We ran r²SCAN+rVV10 on GeCl<sub>4</sub> adsorbate on the (0001) surface of α-quartz SiO<sub>2</sub> with a geminal silanol coverage of 9.7 per nm² (molecularly adsorbed at 0.70 per nm²) and found that its deformation energy of the surface is 0.01 eV, its deformation energy of the adsorbate is 0.01 eV, its interaction energy of the deformed adsorbate and surface is -0.43 eV, its nonlocal dispersion term of the adsorption energy is -0.28 eV, its zero-point energy change on adsorption is 0.01 eV and its highest harmonic wavenumber of the adsorbate is 444 cm-1.